cubic InP in F-43m, cubic, P self-interstitial (P(i)), charge +1, Cs symmetry, atom: the defect's P, with 2 P and 1 In as neighbours by r²SCAN → on-site force constant along the stiffest axis (all other atoms fixed) 12.6 eV/Å², middle eigenvalue of the on-site force-constant matrix with all other atoms held fixed 11.7 eV/Å², on-site IFC (softest axis, other atoms fixed) 7.62 eV/Å²
4H-SiC, F–Mg defect pair (F(i)–Mg(Si)), 4H polytype, charge 0, Cs symmetry, atom: the defect's Mg, with 1 F, 4 C and 3 Si as neighbours by r²SCAN → on-site force constant along the stiffest axis (all other atoms fixed) 23.8 eV/Å², middle eigenvalue of the on-site force-constant matrix with all other atoms held fixed 19.3 eV/Å², on-site IFC (softest axis, other atoms fixed) 11.1 eV/Å²
2H-WSe2, H–O defect pair (H(i)–O(Se)), 2H polytype, at the measured lattice, charge 0, C3v symmetry, atom: the defect's O, with 1 H and 3 W as neighbours by r²SCAN (remark: a nearby empty level may soften the modes too much) → on-site force constant along the stiffest axis (all other atoms fixed) 49.1 eV/Å², middle eigenvalue of the on-site force-constant matrix with all other atoms held fixed 11.7 eV/Å², on-site IFC (softest axis, other atoms fixed) 11.5 eV/Å²
α-Al2O3 in R-3c, Ga on Al's site next to interstitial O, charge +1, C1 symmetry, atom: the defect's O, with 1 O and 1 Al as neighbours by r²SCAN → on-site force constant along the stiffest axis (all other atoms fixed) 39.8 eV/Å², middle eigenvalue of the on-site force-constant matrix with all other atoms held fixed 21.3 eV/Å², on-site IFC (softest axis, other atoms fixed) 8.06 eV/Å²